DFT results

formula	space group	case	method	remark	result
IGZO	P2/m, #10	complex formed by interstitial O and interstitial O, Ga and Zn ordered in rows, charge -2, on the O site with 2 Ga at 1.89 to 1.90 Å and 2 Zn at 1.99 to 2.34 Å, atom: O with 1 O at 1.50 Å, 1 Ga at 1.91 Å and 2 Zn at 2.08 to 2.23 Å, part of the defect	r2SCAN ΔSCF	such values missed their lab check	O 1s core-level shift with respect to the site-averaged pristine bulk value 0.84 eV; initial-state component of the O 1s XPS chemical shift, referenced to the mean of all oxygen sites in the defect-free crystal 0.59 eV; final-state contribution to the O 1s core-level shift relative to the average over O sites in the perfect crystal 0.25 eV
(0001)-oriented α-Al2O3 with its surface hydroxylated to 15.3 bridging OH per nm²	-	Al atom (in AlClHO; bonded to O and Cl, and to 3 O of the surface) of the adsorbed product of the step O-AlCl2* + H2O → O-AlCl(OH)* + HCl (earlier: AlCl3 monomer binds at O-H and loses Cl as HCl), at a coverage of 0.73/nm²	r2SCAN ΔSCF on r2SCAN+rVV10 geometries	its lab check passed, but had no case like this; its calibration, in a metal, may not carry over; the product may have lower forms	Al 2p3/2 binding energy (referenced to the vacuum level of the adsorbate-free surface, calibrated to one measured line) 78.22 eV
hexagonal lanthanum oxide	P-3m1, #164	La vacancy defect, charge 0, spin 1/2, about C1 symmetry, nucleus: La with 8 O at 2.32 to 2.91 Å, 2.84 Å from the atom with the most spin	DD-PBE0 on HSE06 geometries	a lower, rearranged state exists; the state is in doubt; the isotropic part lacks core polarization	isotropic part of the ¹³⁹La hyperfine tensor -15.8 MHz; ¹³⁹La dipolar hyperfine term A_dip (A∥ = A_iso + 2A_dip) -2.63 MHz
W(110) (clean surface)	-	full inhibitor layer of (diethylamino)trimethylsilane (bound by SiMe3(NEt2) → SiC7H18N* + ½ H2), surface cell area 1.48 nm², 2.0 molecules nm⁻²	RPBE//r2SCAN+rVV10	r2SCAN+rVV10 missed its lab check on layers' densities and losses	mean ΔE_rxn per molecule 1.24 eV; reaction energy for refilling the vacancy left by the most weakly bound molecule 1.50 eV
Al0.83Sc0.17N in the flat-layer P6_3/mmc-type hexagonal structure (planarity imposed), 2.08% of cation sites occupied by Gd	-	fully relaxed Al39Sc8GdN48 supercell, one special quasi-random structure	r2SCAN+rVV10	-	effective coordination number of aluminum 4.6; average bond length of Al 1.965 angstrom; effective coordination number of gadolinium 4.9; average bond length of Gd 2.205 angstrom; effective coordination number of scandium 4.8; average bond length of Sc 2.092 angstrom
2H-MoSe2	P63/mmc	interstitial B, in the growth that favours it most, with chemical potentials relative to the elements of -0.07 eV for B	r2SCAN+rVV10 with HSE06 band edges	a lower state may be missing; not checked against measurements	formation energy at the VBM for charge state +3 2.85 eV; formation energy at the VBM for charge state +2 2.90 eV; formation energy at the VBM for charge state +1 2.34 eV; formation energy at the VBM for charge state 0 2.88 eV; formation energy at the VBM for charge state -1 3.65 eV; formation energy with the Fermi level at midgap 2.88 eV
thermal ALD of IrSi on Si-terminated IrSi(011) (b < a < c setting) using CpIr(CO)2 followed by Si2H6	-	doses: 10 Pa for 2 s then 100 Pa for 10 s, with 5 s purges	a mean-field microkinetic model on RPBE//rev-vdW-DF2 (worse than guessing on published processes)	this model missed its lab check; growth from the precursor alone may be false; the precursor already loosens a ligand as it lands; the model has no sink for the precursor's carbon, so any that stays limits growth; no growth of IrSi, with solid SiO2 favoured; that may be false, as this functional puts deposition too far uphill	net Ir growth per cycle at 100 °C 0.00 atoms/nm²; net Si growth per cycle at 100 °C 0.00 atoms/nm²
gaseous GeClI3	-	name: chlorotriiodogermane	ωB97M-V//ωB97X-D3(BJ)	-	first vertical ionization energy 9.71 eV
gas-phase ligand exchange Rh(CH2CHCHCH2)Cp + AlH3 → RhH(CH2CHCHCH2) + AlH2Cp	-	-	ωB97X-D3(BJ)	-	R_Rh–C (reacting bond in reactant 1) 2.20 angstrom; Mayer bond index for the Rh-C bond that reacts in the first reactant 1.89; atomic charge of Rh in the first reactant from Hirshfeld population analysis 0.34 e; Al–H bond length (reacting bond, second reactant) 1.59 angstrom; Mayer's bond order for the reacting aluminum-hydrogen bond in the second-listed reactant 0.95; q_Hirshfeld(Al) in reactant 2 0.49 e
short-circuited Pt/PbTiO3/Pt heterostructure (tetragonal P4mm film, all layers (001)-oriented)	-	17 cation planes thick, ending in TiO2, fcc Pt strained to fit the film, abrupt single-domain model, with Zr in place of all the outermost cations at its top interface, polarized away from the top interface	LDA on r2SCAN+rVV10 geometries	not checked against measurements	out-of-plane E-field in the film (negative if depolarizing) -0.1 MV/cm
BF2 + Br⁺ + 2e⁻ channel in the electron ionization of gas-phase BF2Br	-	-	ωB97M-V//ωB97X-D3(BJ)	not checked against measurements	reaction threshold energy from thermochemistry at 0 K 16.12 eV
α-cristobalite SiO2(101) surface with 4.9 single silanol groups per nm²	-	band of the torsion of OH bonded to Si (2 modes per cell) at the reacting site before the step Hf-O-H* + HfCl4 → Hf-O-HfCl3* + HCl (earlier: HfCl4 binds at O-H and loses Cl as HCl, then H2O replaces the grafted group's Cl with OH, releasing HCl (three times)), cell area 1.6 nm²	DFT-PBEsol	such values missed their lab check in r2SCAN+rVV10	harmonic vibrational frequency (intensity-weighted average) 850 cm^-1
the gas-phase dissociation TaCl3(OEt) → TaCl3 + OEt	-	-	r2SCAN-D4//ωB97X-D3(BJ)	not checked against measurements; a ground state's spin is unsure; a structure keeps a stray imaginary mode	dissociation energy at 0 K 4.44 eV
NO on δ-Ni2Si(100), Ni-terminated, in the b < a < c axis setting	-	-	detailed balance with unit sticking on RPBE//rev-vdW-DF2	the same calculation in rev-vdW-DF2 missed its lab check on binding energies	log10 k_des (s⁻¹) at 200 °C -2.3; log10 k_des (s⁻¹) at 300 °C 0.8; log10 k_des (s⁻¹) at 400 °C 3.0
otherwise H-covered 4H-SiC(0001)	-	reaction GeH4(g) → GeH3* + H* (dissociative adsorption) at two neighbouring top atoms (bare Si and bare Si), 0.98 nm² cell	r2SCAN+rVV10	other bonds change too	Ge–Si distance for the bond formed in the reaction, in the product 2.60 angstrom; H–Si distance for the bond formed in the reaction, in the product 1.49 angstrom
gaseous Pd(OH)	-	name: hydroxopalladium	B2GP-PLYP-D3(BJ)//ωB97X-D3(BJ)	not checked against measurements	first vertical ionization energy 9.24 eV; adiabatic ionisation energy 9.17 eV; EA_v 1.51 eV; EA_ad 1.54 eV; vertical detachment energy (VDE) of the anion 1.59 eV
Si-doped tetragonal Hf0.5Zr0.5O2 (P42/nmc) with 6.25% of the cation sites substituted	-	epitaxially strained to the (111) plane of the polar phase at -2% biaxial strain, in its own lowest-energy orientation, single Hf15Zr15Si2O64 SQS	DFT-r2SCAN	not checked against measurements; the tetragonal cell is distorted, and is tetragonal only on average	⟨ε_∞⟩ 4.74
the reaction Ru(Me-amd)(CO)* → Ru(Me-amd)* + CO* on Ru/Si-terminated CsCl-type RuSi(110)	-	Me-amd: N,N'-dimethylacetamidinate	optB88-vdW//rev-vdW-DF2	this method puts whole depositions too far uphill	reaction energy with each species adsorbed separately 0.65 eV
zinc-blende aluminum arsenide	-	Ge on the As site, q = -1	DFT-HSE06	-	germanium–aluminum distance for the 4 closest aluminum neighbors 2.42 angstrom; Ge–Al bond-stretching force constant (4 nearest Al neighbours) 7.5 eV/Å²
Ru(0001) (clean surface)	-	reaction [C4H9S]* + AlCl3 → Cl* + [C4H9S]AlCl2 at a full inhibitor layer of butanethiol (bound by BuSH → C4H9S* + ½ H2; 5.7 per nm²), 1.57 nm² supercell, gas pressure 10 Pa	transition-state theory on optB88-vdW//r2SCAN+rVV10	not checked against measurements; from a constrained structure, not a true saddle; the top may be a constrained point on the way into the layer; with estimated vibrations	Arrhenius activation energy referenced to the adsorbed state at 250 °C 2.21 eV; log10 of the rate constant from the adsorbed state in s⁻¹ at 250 °C -7.8; log10 of the rate constant of the reverse reaction in s⁻¹ at 250 °C 6.5; log10 of the fraction of impinging molecules that react at 250 °C -20.3
bromine adatom on the Si-terminated (111) facet of C54-type TiSi2 already carrying 17.6 adsorbed Si atoms per nm²	-	surface cell area 1.36 nm²	rev-vdW-DF2	this method missed its lab check on clean surfaces; the surface itself rearranges; the layer rearranges into a lower form than its reference; the layer has a lower arrangement that the search missed; the search may have missed a lower arrangement of the layer	energy of adsorption (negative = exothermic) -3.41 eV; coverage-induced change in adsorption energy from the clean surface (positive if weaker) -0.54 eV
cation–anion codoped Pca2₁ Hf0.5Zr0.5O2 (Nb on 12.5% of cation sites, N on 6.25% of anion sites)	-	mechanically free, single SQS configuration Hf14Zr14Nb4O60N4, uniform polarization flip, spacer layers turn polar and polar layers turn into spacers	DFT-r2SCAN	not checked against measurements; another path to the same state is lower	energy barrier for polarization reversal 68.4 meV per formula unit
HF-promoted aqueous hydrolysis of SiH3-Br at the Si-Br bond	-	3 additional explicit H₂O, etchant at 1 mol L⁻¹, associative reaction path	LC-ωPBE-D3(BJ)/SMD//B3LYP-D4	this method missed its lab check	free energy of the pre-reaction complex with respect to the isolated reactants at 25 °C 30.4 kJ mol⁻¹; Gibbs free energy of the intermediate (adduct) relative to the separated reactants at 25 °C 15.8 kJ mol⁻¹; relative Gibbs energy of TS2 at 25 °C (Si-Br cleavage and 2 H transfers, separated reactants set to zero) 17.9 kJ mol⁻¹; relative Gibbs energy of the post-reaction complex (25 °C, separated reactants as zero) -5.1 kJ mol⁻¹
gas-phase dissociation InHMeCl⁺ → InMeCl + H⁺	-	-	ωB97M-V//ωB97X-D3(BJ)	not checked against measurements	energy of dissociation at 0 K 7.08 eV